Computed values

We ran r²SCAN with HSE06's shift on amorphous Ge19Se54S27 (remark: a learned potential made the glass) and found that its refractive index n at λ = 1550 nm is 2.323.
When amorphous Si64Al36 oxide is calculated with HSE06 (remark: a learned potential made the glass), the theoretical band gap E$_{g}$ including band-tail states is 5.85 eV.
We ran r²SCAN with HSE06's shift on amorphous Hf54La46 oxide (remark: a learned potential made the glass) and found that its theoretical optical band gap (Tauc) is 5.43 eV and its refractive index n at λ = 633 nm is 2.057.
We ran r2SCAN on non-crystalline Ti–Zr–Ta–O (20.1 at.% Ti, 10.2 at.% Zr, 2.6 at.% Ta and 67.1 at.% O) (remark: a learned potential made the glass) and found that its ε$_{s}$ is 27.6.
When non-crystalline Ge$_{3}$Se$_{4}$S$_{3}$ is calculated with r2SCAN (remark: a learned potential made the glass), the ε$_{s}$ is 6.59.
When amorphous Al45Y24Si19Hf12 oxide is calculated with r²SCAN with HSE06's shift (remark: a learned potential made the glass), the theoretical optical band gap (Tauc) is 5.98 eV and the refractive index n at λ = 633 nm is 1.772.
When non-crystalline Zr–Hf–La–O (17.7 at.% Zr, 12.6 at.% Hf, 3.7 at.% La and 66 at.% O) is calculated with r²SCAN with HSE06's shift (remark: a learned potential made the glass), the theoretical optical band gap (Tauc) is 5.22 eV and the refractive index n at λ = 633 nm is 2.143.
When amorphous Ta67Hf33 oxide is calculated with r2SCAN (remark: a learned potential made the glass), the ε$_{s}$ is 16.8.
When non-crystalline Sn–Hf–In–W–O (18.8 at.% Sn, 7.9 at.% Hf, 3.6 at.% In, 2.6 at.% W and 66.9 at.% O) is calculated with r2SCAN (remark: a learned potential made the glass), the ε$_{s}$ is 15.1.
We ran r2SCAN on amorphous Ga90Sn5Zn5 oxide (remark: a learned potential made the glass) and found that its ε$_{s}$ is 10.8.
We ran r²SCAN+rVV10 on non-crystalline Al–Si–O–N (27.1 at.% Al, 14.6 at.% Si, 35.6 at.% O and 22.8 at.% N) (remark: a learned potential made the glass) and found that its density is 3.028 g cm⁻³, its Young's modulus (Y) is 176 GPa, its mean number of nearest neighbours around a cation is 4.25, its mean bond length ⟨d⟩ is 1.794 Å and its formation energy is -2.33 eV/atom.
When non-crystalline InGeTe (atomic ratio In:Ge:Te = 14:22:64) is calculated with r2SCAN (remark: a learned potential made the glass), the ε$_{s}$ is 27.0.
We ran r²SCAN with HSE06's shift on amorphous Al47Ta33La20 oxide (remark: a learned potential made the glass) and found that its theoretical optical band gap (Tauc) is 5.19 eV and its refractive index n at λ = 633 nm is 1.902.
We ran r2SCAN on non-crystalline Hf–Ti–Si–O (23.7 at.% Hf, 8 at.% Ti, 1.7 at.% Si and 66.7 at.% O) (remark: a learned potential made the glass) and found that its ε$_{s}$ is 19.4.
We ran r2SCAN on amorphous Sn61Ga30In9 oxide (remark: a learned potential made the glass) and found that its ε$_{s}$ is 13.7.
When amorphous La31Hf28Si21Nb20 oxide is calculated with r²SCAN+rVV10 (remark: a learned potential made the glass), the density is 6.039 g cm⁻³, the Young's modulus (Y) is 86.7 GPa, the mean number of nearest neighbours around a cation is 6.02, the mean bond length ⟨d⟩ is 2.169 Å and the formation energy is -3.43 eV/atom.
We ran r2SCAN on amorphous Sn55In23Zn13Hf9 oxide (remark: a learned potential made the glass) and found that its ε$_{s}$ is 14.4.
We ran r2SCAN on amorphous Si38Mg34Al28 oxide (remark: a learned potential made the glass) and found that its ε$_{s}$ is 7.24.
When non-crystalline Hf–Mg–Nb–O (19.4 at.% Hf, 17.5 at.% Mg, 1.9 at.% Nb and 61.2 at.% O) is calculated with r²SCAN+rVV10 (remark: a learned potential made the glass), the density is 7.052 g cm⁻³, the Young's modulus (Y) is 136 GPa, the mean number of nearest neighbours around a cation is 5.72, the mean bond length ⟨d⟩ is 2.069 Å and the formation energy is -3.39 eV/atom.
When amorphous Hf57La32Y11 oxide is calculated with r²SCAN with HSE06's shift (remark: a learned potential made the glass), the theoretical optical band gap (Tauc) is 5.43 eV and the refractive index n at λ = 633 nm is 2.066.
We ran r²SCAN with HSE06's shift on non-crystalline GeSe (atomic ratio Ge:Se = 9:91) (remark: a learned potential made the glass) and found that its refractive index n at λ = 1550 nm is 2.562.
When non-crystalline AsSbTeS (atomic ratio As:Sb:Te:S = 15:47:29:9) is calculated with r²SCAN+rVV10 (remark: a learned potential made the glass), the density is 5.607 g cm⁻³, the Young's modulus (Y) is 24.0 GPa, the average atomic coordination is 2.75, the mean bond length ⟨d⟩ is 2.775 Å and the formation energy is 0.0273 eV/atom.
When amorphous Hf51Ti32Sr17 oxide is calculated with r²SCAN with HSE06's shift (remark: a learned potential made the glass), the theoretical optical band gap (Tauc) is 4.41 eV and the refractive index n at λ = 633 nm is 2.094.
We ran r²SCAN with HSE06's shift on non-crystalline Al–Zr–Ti–O (26.8 at.% Al, 8.3 at.% Zr, 2.6 at.% Ti and 62.2 at.% O) (remark: a learned potential made the glass) and found that its theoretical optical band gap (Tauc) is 4.67 eV and its refractive index n at λ = 633 nm is 1.855.
We ran r2SCAN on non-crystalline InTeSe (atomic ratio In:Te:Se = 5:38:57) (remark: a learned potential made the glass) and found that its ε$_{s}$ is 23.1.
When amorphous In54Ga25Sn21 oxide is calculated with r2SCAN (remark: a learned potential made the glass), the ε$_{s}$ is 14.7.
We ran r2SCAN on non-crystalline Al–Zr–La–O–N (20 at.% Al, 14.6 at.% Zr, 7.1 at.% La, 35.6 at.% O and 22.8 at.% N) (remark: a learned potential made the glass) and found that its ε$_{s}$ is 17.2.
We ran r2SCAN on amorphous Hf54Y36Sr10 oxide (remark: a learned potential made the glass) and found that its ε$_{s}$ is 18.3.
When non-crystalline GaGeSe (atomic ratio Ga:Ge:Se = 27:11:62) is calculated with r2SCAN (remark: a learned potential made the glass), the ε$_{s}$ is 10.6.
When non-crystalline Bi–Pb–Ti–O (26.8 at.% Bi, 10.3 at.% Pb, 4.1 at.% Ti and 58.8 at.% O) is calculated with r²SCAN with HSE06's shift (remark: a learned potential made the glass), the theoretical optical band gap (Tauc) is 2.87 eV and the refractive index n at λ = 633 nm is 2.308.
We ran r²SCAN+rVV10 on amorphous Zn64Sn36 oxide (remark: a learned potential made the glass) and found that its density is 6.175 g cm⁻³, its Young's modulus (Y) is 107 GPa, its mean number of nearest neighbours around a cation is 4.90, its mean bond length ⟨d⟩ is 2.029 Å and its formation energy is -1.65 eV/atom.
We ran r²SCAN with HSE06's shift on non-crystalline Si–La–O (26.7 at.% Si, 8 at.% La and 65.3 at.% O) (remark: a learned potential made the glass) and found that its refractive index n at λ = 633 nm is 1.627.